Computed values

Crystal & System & Method & Remark & Initial-state In 1s binding-energy shift (relative to its element's mean in the defect-free film) [eV] & Initial-state In 1s binding-energy shift (relative to the same atom without the defect) [eV] \\
\hline
amorphous In-Ga oxide (In:Ga = 2:1) & In atom (bonded to 5 O; 3.85 Å from the defect) at an O vacancy holding one H (charge -1; as H on metal; the missing O was bonded to 2 In and 1 Ga; nearest metals Ga at 1.9 Å, In at 2.1 Å, In at 2.3 Å, In at 3.2 Å and Ga at 3.3 Å) & r²SCAN & not checked against measurements; a learned potential made the glass; metals trap two of the electrons, and in HSE06 such forms are almost never as stable as charge +1; without the cell's charged background, about 0.2 eV higher per unit of positive charge; with the core hole its sign may differ & 0.19 & 0.25 \\
amorphous In-Ga oxide (In:Ga = 1:5) & In atom (bonded to 6 O; 3.48 Å from the defect) at interstitial H (charge +1; as a hydroxyl; nearest metals Ga at 2.4 Å, Ga at 2.5 Å, Ga at 2.7 Å, Ga at 2.7 Å and In at 3.5 Å) & r²SCAN & not checked against measurements; a learned potential made the glass; includes a lasting rearrangement of the glass; without the cell's charged background, about 0.2 eV higher per unit of positive charge; with the core hole its sign may differ & -0.06 & 0.04 \\